DFT results

## HgP$_{2}$ in P6$_{3}$/mmc, No. 194, +1% (0001) biaxial strain
HSE06+D3 results
calculated minimum direct energy gap: 0.683 eV
strain-induced change in total energy: 1.774 meV/atom
mean biaxial stress (tension positive): 1.317 GPa

## BiSb$_{3}$SeTe$_{5}$, two-dimensional crystal, +2% in-plane uniaxial strain perpendicular to the shortest lattice vector
HSE06@PBE results
calculated minimum direct energy gap: 1.274 eV

## Rb5AgO2Te in P4/mmm, on the lattice of Cs5AgO2Te
evGW0@r2SCAN results
calculated minimum direct energy gap: 2.577 eV

## BaSn$_{2}$Te$_{3}$ in P$\bar{3}$m1, No. 164, uniaxial strain ∥ [0001]: +2.4%
GLLB-SC results
calculated minimum direct energy gap: 1.182 eV

## LiScRhSb in F$\bar{4}$3m, No. 216
hybrid DFT (HSE06) results
calculated minimum direct energy gap: 1.521 eV
m$_{h}$* (harmonic average over directions): 0.293 m_0

## ordered Sn$_{0.2}$Ge$_{0.2}$Si$_{0.6}$ in C2/m, No. 12
revTPSS results
calculated minimum direct energy gap: 0.570 eV

## KTlCdSnSe$_{4}$ in I222, No. 23
OFR2 results
calculated minimum direct energy gap: 1.978 eV

## TiRuAl$_{2}$ in F$\bar{4}$3m, No. 216, +0.75% (111) biaxial strain
DFT-PBEsol results
calculated minimum direct energy gap: 0.447 eV